Relaxed structures from a DFT study of interstitial H near the interface of Si3N4 on the polar faces of Al0.25Ga0.75N

They can include metastable forms and reference structures, such as a clean host or a free molecule. Learned potentials proposed many of the starting structures, and made any amorphous part.

A periodic cell (Al20Ga55H22N146Si50, charge -1), relaxed in r2SCAN:
293
Lattice="11.4786 0 0 -0.4415 11.4701 0 -0.3003 -0.2072 23.7841" pbc="T T T"
H 7.486 10.371 0.082
N 0.03 6.633 0.553
N 9.167 4.413 0.704
N 6.973 1.988 0.832
N 3.806 2.718 0.837
N 6.075 5.025 0.784
N 4.287 11.084 0.79
N 0.75 3.515 0.866
N 8.289 7.374 0.943
N 5.226 8.046 0.933
N 2.098 8.912 0.876
N 10.526 9.703 0.905
N 1.608 0.438 1.011
N 10.117 1.226 1.029
N 3.087 5.811 0.972
N 7.473 10.425 1.088
Ga 8.745 2.452 1.341
Ga 6.534 0.278 1.447
Ga 5.669 3.184 1.419
Ga 10.939 4.854 1.422
Ga 1.773 7.055 1.393
Ga 10.125 7.869 1.354
Ga 3.335 0.901 1.46
Al 0.341 1.674 1.47
Ga 2.557 4.098 1.473
Ga 7.83 5.569 1.461
Al 4.752 6.271 1.466
Ga 3.884 9.339 1.514
Al 0.807 10.208 1.46
Al 9.238 11.009 1.502
Ga 6.974 8.639 1.564
N 10.954 4.838 3.341
N 10.097 7.832 3.323
N 6.519 0.202 3.407
N 3.491 0.955 3.413
N 0.39 1.769 3.394
N 8.738 2.543 3.377
N 5.639 3.325 3.384
N 2.57 4.064 3.428
N 7.812 5.554 3.39
N 4.814 6.329 3.391
N 1.725 7.112 3.396
N 3.886 9.32 3.443
N 0.85 10.076 3.373
N 9.206 10.889 3.401
N 6.93 8.607 3.479
Ga 10.085 1.251 3.945
Al 3.035 5.83 3.938
Ga 1.687 0.446 3.966
Ga 6.972 2.016 3.976
Ga 3.888 2.757 4.01
Ga 0.806 3.529 4.014
Ga 9.185 4.296 3.996
Al 6.078 5.056 3.99
Ga -0.043 6.6 4.01
Ga 8.321 7.344 3.993
Al 5.205 8.076 4.031
Al 2.128 8.856 4.019
Ga 10.544 9.629 3.994
Ga 7.432 10.422 4.029
Ga 4.339 11.144 4.055
N 1.697 0.451 5.941
N 10.093 1.229 5.934
N 9.25 4.312 5.95
N 6.101 5.041 5.88
N 2.995 5.841 5.87
N 8.33 7.36 5.937
N 5.185 8.125 5.915
N 2.163 8.846 5.925
N 10.542 9.638 5.942
N 6.968 1.952 5.952
N 3.886 2.749 5.958
N 0.774 3.553 5.97
N -0.034 6.555 5.968
N 7.404 10.449 5.979
N 4.361 11.125 6.013
Ga 8.756 2.497 6.525
Ga 2.567 4.052 6.548
Ga 7.867 5.56 6.518
Ga 4.769 6.317 6.532
Al 1.718 7.091 6.507
Ga 6.97 8.636 6.529
Al 3.89 9.362 6.542
Al 6.535 0.209 6.565
Ga 3.451 0.962 6.589
Ga 0.379 1.735 6.574
Ga 5.66 3.259 6.556
Al 10.979 4.804 6.554
Ga 10.109 7.864 6.559
Ga 0.835 10.139 6.582
Ga 9.208 10.918 6.556
N 10.993 4.788 8.449
N 1.727 7.089 8.398
N 3.924 9.324 8.433
N 6.53 0.21 8.468
N 8.754 2.5 8.477
N 5.627 3.284 8.517
N 2.614 4.003 8.511
N 7.822 5.552 8.455
N 4.827 6.311 8.494
N 10.105 7.901 8.502
N 6.945 8.616 8.473
N 9.212 10.909 8.516
N 3.425 0.999 8.555
N 0.421 1.696 8.556
N 0.852 10.185 8.556
Ga 9.197 4.309 9.039
Ga -0.036 6.598 9.045
Ga 8.314 7.353 9.033
Al 5.223 8.085 9.044
Ga 10.088 1.232 9.117
Ga 6.978 1.995 9.103
Al 3.899 2.753 9.123
Ga 0.843 3.511 9.149
Al 6.106 5.029 9.066
Ga 3.023 5.81 9.103
Ga 2.158 8.848 9.124
Ga 7.429 10.402 9.094
Ga 4.306 11.128 9.086
Al 1.72 0.451 9.188
Ga 10.559 9.688 9.201
N 8.348 7.375 10.941
N 5.217 8.082 10.929
N 3.907 2.759 11.022
N 9.197 4.313 10.962
N 6.134 4.996 10.959
N 2.972 5.837 11.05
N -0.011 6.637 10.966
N 4.263 11.041 11.027
N 1.694 0.451 11.117
N 10.071 1.291 11.064
N 7.04 1.974 11.074
N 2.19 8.791 11.086
N 7.435 10.404 11.055
N 0.824 3.491 11.152
N 10.565 9.749 11.221
Ga 10.969 4.861 11.535
Ga 6.47 0.159 11.595
Al 8.786 2.576 11.573
Ga 5.676 3.224 11.64
Ga 7.865 5.615 11.597
Ga 4.79 6.269 11.564
Ga 10.104 7.896 11.609
Ga 6.989 8.593 11.571
Al 3.934 9.259 11.619
Ga 3.483 0.964 11.729
Al 0.352 1.703 11.663
Al 1.676 7.061 11.683
Ga 2.611 4.054 11.792
Ga 9.135 11.019 11.758
Ga 0.956 10.105 11.861
H 0.217 1.515 13.239
H 3.755 1.132 13.305
N 6.103 -0.002 13.426
N 8.93 2.946 13.374
N 10.796 5.195 13.462
N 8.081 5.767 13.514
N 5.029 6.108 13.457
N 10.001 7.812 13.5
N 6.994 8.284 13.458
N 1.405 7.134 13.555
N 4.082 8.676 13.561
N 5.595 3.14 13.732
N 2.976 4.284 13.658
N 9.025 -0.016 13.789
N 1.637 9.809 13.777
H 6.57 3.388 13.94
H -0.007 4.533 13.876
Si 9.15 4.555 13.941
Si 8.405 7.413 14.012
Si 5.509 7.614 14.049
H 4.273 9.613 13.955
Si -0.206 6.837 14.118
Si 4.579 4.657 14.213
H 0.481 2.665 14.271
Si 2.41 8.317 14.312
H 9.338 10.96 14.326
Si 5.619 1.339 14.444
Si 8.85 1.712 14.539
Si 6.967 11.174 14.485
N 0.586 3.387 14.997
N 7.279 1.378 15.14
Si 2.199 3.912 15.121
Si 0.958 10.584 15.058
N 1.582 0.789 15.308
N 10.722 10.618 15.427
N 9.211 4.29 15.608
N 10.145 1.822 15.682
N 3.395 2.749 15.701
N 8.47 7.855 15.717
N 4.673 0.465 15.765
N 5.701 7.654 15.76
N 6.599 10.176 15.795
N 4.735 4.848 15.941
N -0.372 6.8 15.866
Si -0.054 0.786 16.014
Si 10.645 3.442 16.015
N 2.826 8.028 16.003
Si 3.047 1.185 16.122
H 9.063 5.09 16.21
N 1.977 5.267 16.244
Si 7.043 8.588 16.304
Si 9.809 7.575 16.747
N 1.307 10.002 16.701
Si 4.564 3.356 16.831
Si 4.385 7.931 16.754
Si 5.273 10.867 16.779
H 6.435 2.054 16.919
Si 0.523 5.769 16.997
Si 3.47 5.407 17.052
Si -0.35 10.173 17.062
N -0.37 4.249 17.427
Si 2.514 9.159 17.447
N 4.245 9.579 17.38
N 5.713 2.372 17.571
N -0.094 0.3 17.719
H 6.814 6.035 17.679
N 2.593 1.37 17.761
N 10.307 8.924 17.76
N 9.396 6.428 17.942
N 6.831 0.126 18.033
N 3.525 4.016 18.046
N 4.07 6.711 17.96
N 7.075 8.77 18.014
H 2.058 0.626 18.181
H 8.713 2.199 18.282
N 0.604 6.758 18.442
N 9.671 2.236 18.617
Si 7.919 5.982 18.648
Si 7.359 10.371 18.731
Si 2.692 2.749 18.771
Si 10.06 3.915 18.824
Si 10.372 0.728 19.026
Si 5.89 1.287 19.013
N 8.349 4.418 19.195
Si 10.564 6.521 19.23
N 2.091 8.864 19.183
N 8.981 10.722 19.255
Si 10.101 9.325 19.463
Si 6.508 8.133 19.586
Si 4.276 6.292 19.691
N 4.969 -0.064 19.814
N 1.328 3.076 19.782
Si 1.597 7.281 19.798
N 10.918 4.97 19.911
N 3.812 2.295 19.965
N 5.414 4.918 20.032
N 2.563 5.883 20.135
N 7.495 6.853 20.094
N 4.896 7.94 20.134
N 6.358 2.494 20.221
N 9.881 7.798 20.154
N 6.664 9.761 20.187
N 2.127 0.337 20.338
Si 7.113 4.036 20.312
N -0.056 9.928 20.435
Si 1.697 10.085 20.427
Si 1.117 4.667 20.476
Si 4.872 3.385 20.612
Si 3.761 0.739 20.657
N 10.953 1.067 20.682
Si 4.777 9.746 20.669
Si 1.109 1.641 20.826
H 8.563 2.187 20.759
H -0.422 10.758 20.909
Si 8.691 7.355 21.326
N 0.681 7.365 21.409
H 0.125 8.22 21.373
N 3.118 9.894 21.524
Si 9.531 1.544 21.627
Si 7.259 10.063 21.812
N 7.34 4.319 22.05
N 8.452 0.173 22.122
N 0.761 4.809 22.192
N 9.547 6.019 22.213
N 8.162 8.685 22.201
N 4.054 0.942 22.334
N 4.48 3.649 22.27
N 5.515 10.142 22.27
N 1.631 2.274 22.359
N 10.126 3.028 22.419
H 5.458 6.134 22.41
H 7.682 0.712 22.544
Si -0.169 6.228 22.519
Si 8.952 4.396 22.722
Si 5.749 4.743 22.814
Si 4.038 10.831 22.825
Si 3.391 2.407 22.899
Si 0.351 3.312 22.926
H 1.863 8.697 23.638
H 7.935 7.338 23.715
H 4.963 7.903 23.696
H 10.137 9.544 23.668

A periodic cell (Al20Ga55H22N146Si50, charge +1), relaxed in r2SCAN:
293
Lattice="11.4786 0 0 -0.4415 11.4701 0 -0.3003 -0.2072 23.7841" pbc="T T T"
H 7.266 10.339 0.017
N 10.177 1.216 0.525
N 0.031 6.631 0.532
N 9.159 4.403 0.679
N 6.971 1.984 0.794
N 3.815 2.716 0.837
N 0.737 3.52 0.831
N 6.075 5.03 0.767
N 2.111 8.902 0.829
N 10.545 9.688 0.809
N 4.288 11.086 0.777
N 1.624 0.42 0.933
N 3.091 5.806 0.928
N 8.292 7.373 0.905
N 5.231 8.048 0.902
N 7.451 10.425 1.007
Ga 8.828 2.503 1.264
Ga 10.128 7.865 1.322
Al 9.237 10.976 1.311
Al 0.392 1.677 1.361
Ga 5.614 3.241 1.432
Ga 10.949 4.881 1.395
Ga 7.834 5.583 1.444
Ga 1.778 7.052 1.367
Al 0.821 10.191 1.404
Ga 6.498 0.204 1.459
Ga 3.336 0.889 1.451
Ga 2.548 4.109 1.455
Al 4.742 6.286 1.452
Ga 6.978 8.628 1.536
Ga 3.881 9.326 1.493
N 8.76 2.512 3.236
N 9.214 10.936 3.231
N 0.348 1.757 3.274
N 5.659 3.315 3.348
N 10.953 4.844 3.305
N 10.093 7.843 3.281
N 0.85 10.079 3.314
N 6.517 0.222 3.369
N 3.479 0.957 3.385
N 2.567 4.059 3.398
N 7.813 5.55 3.361
N 4.813 6.33 3.366
N 1.727 7.113 3.362
N 6.936 8.617 3.444
N 3.888 9.325 3.415
Ga 1.669 0.443 3.929
Ga 10.088 1.236 3.942
Ga 9.191 4.291 3.95
Al 3.03 5.832 3.93
Ga 10.538 9.649 3.928
Ga 6.989 2.015 3.966
Ga 3.882 2.754 3.997
Ga 0.794 3.519 3.97
Al 6.08 5.065 3.976
Ga -0.043 6.611 3.988
Ga 8.325 7.348 3.975
Al 5.207 8.081 4.014
Al 2.124 8.858 3.994
Ga 7.453 10.431 3.974
Ga 4.326 11.144 4.043
N 2.992 5.845 5.848
N 1.687 0.461 5.893
N 10.087 1.23 5.888
N 6.98 1.959 5.91
N 3.89 2.752 5.929
N 0.769 3.545 5.919
N 9.245 4.298 5.893
N 6.099 5.041 5.853
N -0.038 6.559 5.935
N 8.329 7.361 5.907
N 5.184 8.13 5.889
N 2.157 8.853 5.893
N 10.529 9.653 5.877
N 7.413 10.458 5.918
N 4.363 11.131 5.984
Al 6.54 0.211 6.542
Ga 8.759 2.501 6.522
Ga 5.66 3.263 6.545
Ga 2.562 4.054 6.529
Al 10.977 4.803 6.522
Ga 7.867 5.559 6.498
Ga 4.767 6.321 6.521
Al 1.714 7.097 6.493
Ga 10.107 7.875 6.532
Ga 6.97 8.643 6.507
Al 3.886 9.365 6.527
Ga 9.205 10.917 6.543
Ga 3.446 0.965 6.57
Ga 0.378 1.739 6.561
Ga 0.824 10.145 6.553
N 6.533 0.216 8.438
N 10.988 4.791 8.415
N 7.824 5.554 8.429
N 1.724 7.096 8.379
N 6.943 8.626 8.446
N 3.919 9.33 8.413
N 3.42 1.002 8.527
N 0.414 1.701 8.528
N 8.755 2.503 8.456
N 5.628 3.285 8.495
N 2.609 4.006 8.485
N 4.825 6.316 8.475
N 10.104 7.911 8.47
N 0.844 10.192 8.522
N 9.209 10.916 8.491
Ga 9.197 4.314 9.032
Ga -0.041 6.603 9.027
Ga 8.313 7.36 9.016
Al 5.22 8.091 9.031
Ga 10.086 1.235 9.113
Ga 6.979 1.998 9.098
Al 3.895 2.757 9.109
Ga 0.838 3.518 9.135
Al 6.105 5.034 9.054
Ga 3.018 5.815 9.092
Ga 2.151 8.857 9.114
Ga 7.426 10.408 9.087
Ga 4.306 11.134 9.072
Al 1.715 0.454 9.172
Ga 10.556 9.693 9.19
N 6.13 5.002 10.945
N -0.016 6.643 10.947
N 8.345 7.381 10.922
N 5.212 8.088 10.916
N 3.903 2.764 11.005
N 9.194 4.314 10.952
N 2.967 5.841 11.037
N 7.432 10.412 11.046
N 4.263 11.05 11.01
N 1.687 0.455 11.096
N 10.069 1.296 11.055
N 7.04 1.981 11.065
N 0.819 3.496 11.133
N 2.181 8.806 11.079
N 10.559 9.755 11.207
Ga 10.968 4.868 11.525
Ga 6.466 0.167 11.591
Al 8.787 2.58 11.579
Ga 5.671 3.23 11.63
Ga 7.861 5.622 11.584
Ga 4.785 6.274 11.555
Ga 10.1 7.901 11.601
Ga 6.986 8.597 11.562
Al 3.929 9.268 11.607
Ga 3.475 0.969 11.717
Al 0.352 1.708 11.657
Al 1.672 7.07 11.673
Ga 2.606 4.058 11.783
Ga 9.133 11.025 11.756
Ga 0.944 10.117 11.865
H 0.225 1.513 13.235
H 3.723 1.126 13.293
N 6.103 0.014 13.425
N 8.943 2.947 13.385
N 10.798 5.202 13.451
N 8.078 5.773 13.499
N 5.013 6.114 13.453
N 1.402 7.148 13.545
N 9.999 7.819 13.495
N 6.986 8.287 13.45
N 4.063 8.694 13.557
N 5.588 3.145 13.729
N 2.964 4.274 13.658
N 9.029 -0.002 13.801
N 1.582 9.83 13.811
H 6.562 3.399 13.935
H -0.01 4.535 13.866
Si 9.151 4.568 13.932
H 4.265 9.631 13.947
Si 8.402 7.418 14.004
Si 5.496 7.622 14.04
Si -0.206 6.841 14.11
Si 4.567 4.659 14.207
H 0.454 2.655 14.287
Si 2.388 8.342 14.311
Si 5.624 1.352 14.448
H 9.331 10.973 14.351
Si 6.967 11.183 14.484
Si 8.847 1.722 14.562
N 0.563 3.389 15.002
Si 2.183 3.9 15.117
Si 0.904 10.607 15.101
N 7.272 1.386 15.154
N 1.537 0.81 15.367
N 10.679 10.653 15.525
N 9.21 4.325 15.602
N 3.386 2.745 15.716
N 8.474 7.859 15.715
N 4.674 0.48 15.776
N 10.102 1.841 15.764
N 5.695 7.655 15.754
N 6.597 10.173 15.787
N 4.724 4.844 15.944
N -0.367 6.796 15.865
Si 10.625 3.46 16.019
N 2.81 8.043 16.006
Si -0.091 0.814 16.124
Si 3.033 1.179 16.133
H 9.066 5.129 16.198
N 1.959 5.251 16.249
Si 7.044 8.585 16.297
Si 9.826 7.596 16.738
Si 4.376 7.936 16.74
N 1.292 10.031 16.746
Si 4.555 3.358 16.836
Si 5.271 10.855 16.759
H 6.469 2.114 16.977
Si 3.452 5.401 17.045
Si 0.507 5.753 17.003
Si -0.359 10.209 17.147
Si 2.51 9.167 17.445
N 4.246 9.578 17.383
N 11.079 4.209 17.465
N 5.727 2.407 17.623
H 6.825 6.055 17.65
N 2.608 1.347 17.785
N 10.32 8.917 17.79
N -0.132 0.329 17.851
N 9.421 6.442 17.93
N 4.065 6.706 17.948
N 6.833 0.113 18.024
N 7.085 8.76 18.016
N 3.516 4.018 18.061
H 2.011 0.63 18.17
H 8.783 2.137 18.377
N 0.615 6.738 18.45
Si 7.943 6.015 18.604
Si 7.365 10.359 18.741
Si 2.702 2.731 18.776
Si 10.054 3.887 18.891
Si 5.849 1.234 18.966
N 9.621 2.209 18.951
N 8.342 4.445 19.174
Si 10.572 6.512 19.23
N 2.109 8.853 19.189
Si 10.359 0.696 19.259
N 8.979 10.676 19.322
Si 10.105 9.302 19.487
Si 6.511 8.126 19.584
Si 4.258 6.302 19.658
N 4.992 -0.082 19.83
N 1.371 3.042 19.837
Si 1.605 7.275 19.795
N 3.92 2.262 19.904
N 10.928 4.965 19.928
N 5.434 4.88 20.008
N 2.577 5.872 20.14
N 7.49 6.827 20.09
N 4.901 7.911 20.139
N 9.886 7.774 20.168
N 6.646 9.752 20.188
N 6.463 2.466 20.287
Si 7.102 4.196 20.296
N 2.153 0.332 20.36
N -0.034 9.899 20.449
Si 1.708 10.07 20.427
Si 1.131 4.658 20.466
Si 4.86 3.397 20.636
Si 3.782 0.721 20.657
Si 4.8 9.715 20.683
N 10.993 0.974 20.945
Si 1.122 1.602 20.889
H -0.398 10.717 20.956
H 6.881 1.953 21.073
Si 8.684 7.376 21.328
N 0.695 7.363 21.41
H 0.153 8.228 21.371
N 3.127 9.889 21.528
Si 7.293 10.156 21.791
N 8.421 0.234 22.022
N 7.326 4.315 22.047
N 0.769 4.819 22.179
N 9.538 6.014 22.209
N 8.159 8.716 22.189
N 4.1 0.959 22.332
Si 9.737 1.209 22.337
N 4.49 3.644 22.277
N 5.519 10.132 22.277
N 1.657 2.286 22.394
N 10.089 3.019 22.381
H 5.443 6.153 22.38
Si -0.17 6.233 22.495
Si 8.964 4.394 22.687
Si 5.74 4.775 22.807
Si 4.043 10.815 22.807
Si 3.381 2.4 22.907
Si 0.344 3.337 22.888
H 6.635 1.695 23.558
H 1.885 8.674 23.592
H 10.183 9.462 23.568
H 7.934 7.355 23.678
H 4.963 7.912 23.666

A periodic cell (Al20Ga55H22N146Si50, net moment 1 μB), relaxed in r2SCAN:
293
Lattice="11.4786 0 0 -0.4415 11.4701 0 -0.3003 -0.2072 23.7841" pbc="T T T"
N 10.221 1.246 0.465
N 0.06 6.645 0.522
N 9.188 4.409 0.689
N 7.008 1.988 0.793
N 3.863 2.713 0.847
N 6.115 5.029 0.759
N 2.143 8.905 0.844
N 10.585 9.703 0.82
N 4.292 11.077 0.789
N 1.656 0.431 0.949
N 0.818 3.561 0.863
N 8.342 7.372 0.944
N 5.277 8.056 0.912
N 3.136 5.821 0.951
N 7.529 10.481 0.973
Al 0.44 1.71 1.35
Ga 8.757 2.515 1.266
Ga 10.162 7.869 1.332
Al 9.301 11.013 1.34
Ga 6.546 0.275 1.399
Ga 5.711 3.198 1.406
Ga 10.974 4.884 1.398
Ga 7.856 5.59 1.448
Al 4.801 6.286 1.446
Ga 1.812 7.053 1.369
Al 0.867 10.202 1.423
Ga 3.378 0.901 1.462
Ga 2.631 4.114 1.48
Ga 7.034 8.672 1.493
Ga 3.925 9.324 1.51
N 9.265 10.961 3.246
N 0.381 1.776 3.269
N 8.809 2.528 3.263
N 10.983 4.861 3.312
N 10.133 7.862 3.295
N 0.886 10.092 3.33
N 6.544 0.214 3.355
N 3.509 0.968 3.4
N 5.683 3.333 3.362
N 2.607 4.073 3.421
N 7.844 5.558 3.374
N 4.852 6.343 3.371
N 1.756 7.123 3.369
N 6.973 8.644 3.419
N 3.915 9.328 3.43
Ga 1.701 0.462 3.928
Ga 7.014 2.019 3.93
Al 3.069 5.848 3.928
Ga 10.574 9.663 3.939
Ga 10.125 1.265 3.953
Ga 3.927 2.766 4
Ga 0.828 3.538 3.967
Ga 9.22 4.304 3.956
Al 6.109 5.069 3.978
Ga -0.012 6.623 3.993
Ga 8.35 7.365 3.957
Al 5.248 8.095 4.004
Al 2.156 8.866 4
Ga 7.479 10.452 3.959
Ga 4.366 11.152 4.035
N 1.707 0.474 5.899
N 10.114 1.244 5.902
N 7.002 1.967 5.902
N 3.912 2.762 5.939
N 0.791 3.558 5.923
N 9.268 4.313 5.905
N 6.121 5.054 5.862
N 3.015 5.86 5.854
N -0.016 6.57 5.944
N 8.35 7.375 5.901
N 5.212 8.143 5.887
N 2.178 8.864 5.901
N 10.553 9.665 5.888
N 7.439 10.471 5.915
N 4.385 11.14 5.987
Al 6.563 0.224 6.532
Ga 8.774 2.513 6.516
Ga 5.686 3.27 6.538
Ga 2.585 4.066 6.525
Al 10.996 4.814 6.525
Ga 7.888 5.574 6.495
Ga 4.792 6.335 6.518
Al 1.735 7.108 6.496
Ga 10.125 7.885 6.53
Ga 6.995 8.658 6.501
Al 3.91 9.376 6.522
Ga 9.226 10.93 6.543
Ga 3.469 0.974 6.566
Ga 0.401 1.753 6.566
Ga 0.847 10.157 6.555
N 6.546 0.225 8.436
N 10.999 4.801 8.421
N 7.835 5.566 8.432
N 1.733 7.107 8.385
N 6.954 8.637 8.446
N 3.931 9.339 8.412
N 3.431 1.011 8.528
N 0.426 1.712 8.536
N 8.765 2.513 8.458
N 5.641 3.294 8.495
N 2.62 4.018 8.486
N 4.837 6.327 8.477
N 10.113 7.922 8.473
N 0.855 10.203 8.527
N 9.22 10.926 8.496
Ga 9.206 4.323 9.031
Ga -0.033 6.614 9.028
Ga 8.322 7.371 9.016
Al 5.23 8.102 9.03
Ga 10.095 1.246 9.114
Ga 6.989 2.007 9.096
Al 3.907 2.767 9.103
Ga 0.849 3.529 9.136
Al 6.115 5.044 9.051
Ga 3.029 5.826 9.09
Ga 2.162 8.868 9.115
Ga 7.436 10.418 9.086
Ga 4.318 11.144 9.065
Al 1.727 0.464 9.174
Ga 10.566 9.703 9.192
N 6.13 5.011 10.944
N 8.342 7.391 10.925
N 5.211 8.097 10.917
N 3.904 2.774 11.003
N 9.193 4.321 10.955
N 2.965 5.851 11.037
N -0.02 6.653 10.95
N 7.432 10.419 11.047
N 4.264 11.058 11.006
N 1.692 0.464 11.1
N 10.07 1.304 11.059
N 7.04 1.987 11.067
N 0.817 3.505 11.134
N 2.179 8.816 11.083
N 10.558 9.765 11.212
Ga 10.966 4.877 11.527
Ga 6.466 0.173 11.594
Al 8.786 2.587 11.583
Ga 5.672 3.238 11.632
Ga 7.86 5.631 11.584
Ga 4.783 6.282 11.555
Ga 10.095 7.912 11.605
Ga 6.982 8.605 11.566
Al 3.928 9.277 11.609
Ga 3.481 0.979 11.71
Al 0.353 1.716 11.656
Al 1.668 7.08 11.675
Ga 2.602 4.067 11.779
Ga 9.129 11.034 11.761
Ga 0.941 10.126 11.871
H 0.228 1.51 13.231
H 3.744 1.138 13.294
N 6.081 0 13.422
N 8.931 2.951 13.392
N 10.782 5.211 13.452
N 8.064 5.78 13.501
N 4.995 6.117 13.454
N 1.381 7.158 13.543
N 9.978 7.83 13.499
N 6.966 8.292 13.453
N 4.042 8.703 13.557
N 5.564 3.146 13.721
N 2.941 4.279 13.653
N 9.004 0.003 13.809
N 1.547 9.839 13.82
H 6.535 3.391 13.949
H -0.028 4.543 13.872
Si 9.137 4.574 13.934
Si 8.38 7.426 14.011
Si 5.475 7.627 14.044
H 4.247 9.636 13.953
Si -0.226 6.851 14.113
Si 4.544 4.658 14.203
H 0.426 2.643 14.285
Si 2.365 8.352 14.313
Si 5.573 1.335 14.44
H 9.301 10.977 14.364
Si 6.938 11.185 14.494
Si 8.815 1.726 14.57
N 0.533 3.386 14.989
N 7.234 1.389 15.146
Si 2.154 3.895 15.11
Si 0.851 10.598 15.114
N 1.485 0.799 15.387
N 10.627 10.643 15.549
N 9.196 4.33 15.602
N 3.345 2.728 15.698
N 8.443 7.866 15.722
N 4.63 0.451 15.768
N 10.069 1.84 15.78
N 5.669 7.664 15.756
N 6.569 10.185 15.803
N 4.693 4.824 15.934
N -0.395 6.806 15.865
Si 10.606 3.458 16.02
N 2.78 8.049 16.001
Si 2.993 1.168 16.137
Si -0.138 0.801 16.155
H 9.059 5.133 16.201
N 1.929 5.25 16.24
Si 7.014 8.598 16.311
Si 9.789 7.591 16.749
Si 4.343 7.925 16.742
N 1.239 10.009 16.748
Si 4.523 3.332 16.823
Si 5.242 10.857 16.791
H 6.408 2.047 16.941
Si 3.425 5.379 17.038
Si 0.479 5.757 17.003
Si -0.406 10.191 17.17
Si 2.477 9.168 17.441
N 4.212 9.568 17.388
N 11.069 4.201 17.464
H 6.834 5.965 17.534
N 5.665 2.347 17.577
N 2.564 1.341 17.785
N 10.245 8.92 17.817
N -0.184 0.303 17.883
N 9.399 6.424 17.926
N 4.037 6.684 17.932
N 3.483 3.993 18.046
N 7.039 8.766 18.029
N 6.791 0.097 18.081
H 1.982 0.619 18.182
H 8.77 2.132 18.448
N 0.572 6.76 18.438
Si 7.907 5.934 18.54
Si 2.682 2.714 18.79
Si 7.299 10.344 18.824
Si 10.058 3.879 18.9
Si 5.826 1.265 19.023
N 9.627 2.198 18.994
N 8.346 4.397 19.145
Si 10.539 6.516 19.236
N 2.057 8.87 19.174
Si 10.336 0.68 19.308
N 8.913 10.684 19.42
Si 10.018 9.289 19.516
Si 4.239 6.233 19.648
Si 6.448 8.063 19.558
N 4.926 -0.144 19.842
N 1.344 3.045 19.844
Si 1.583 7.283 19.773
N 3.877 2.229 19.922
N 10.93 4.97 19.928
N 5.399 4.86 20
N 7.434 6.751 19.991
N 2.538 5.865 20.093
N 4.833 7.859 20.116
N 6.415 2.461 20.219
N 9.801 7.759 20.195
N 6.582 9.658 20.242
Si 7.105 4.056 20.267
N 2.089 0.333 20.359
Si 1.622 10.074 20.419
Si 1.142 4.676 20.456
N -0.116 9.903 20.452
Si 4.907 3.329 20.615
Si 3.734 0.689 20.66
Si 4.648 9.637 20.655
Si 1.118 1.629 20.924
N 10.971 1.003 21.019
H -0.469 10.709 20.985
H 7.869 1.474 21.149
Si 8.601 7.164 21.286
H 0.114 8.243 21.328
N 0.668 7.389 21.368
N 2.985 9.843 21.527
Si 7.006 9.664 21.947
N 8.288 1.097 21.996
N 7.382 4.329 22.012
N 0.879 4.898 22.176
N 9.587 5.976 22.191
N 4.047 0.89 22.337
N 4.537 3.6 22.27
N 7.844 8.255 22.277
N 5.304 9.888 22.301
Si 9.876 1.489 22.407
N 1.705 2.319 22.406
N 10.272 3.178 22.436
H 5.454 6.106 22.368
Si -0.138 6.254 22.481
H 7.592 1.224 22.735
Si 9 4.408 22.702
Si 5.787 4.735 22.789
Si 3.927 10.748 22.823
Si 3.447 2.384 22.914
Si 0.482 3.441 22.926
H 1.918 8.683 23.606
H 10.289 9.499 23.581
H 7.959 7.366 23.697
H 4.985 7.929 23.675
H 7.276 10.355 23.714
